Computed values

r²SCAN run on an O vacancy in amorphous InGaZnO4 of low density (5.24 g/cm³), 168-atom sample no. 8 (remark: a learned potential made the glass; not checked against measurements) finished: E_m (long-range, from the deepest site), q = +2 = 1.68 eV